Calculated properties

formula & space group & system & theory & lattice parameter along the a axis [Å] & lattice parameter b [Å] & c [Å] & crystallographic density D$_{x}$ [g/cc] & average nearest-neighbor distance [Å] & shortest Ti–neighbor distance in the first coordination shell [Å] \\
\hline
Zr$_{2}$Ti$_{4}$GeAs$_{2}$ & Amm2 & at 3 GPa & r²SCAN & 3.659 & 12.23 & 6.985 & 6.337 & 2.632 & 2.490 \\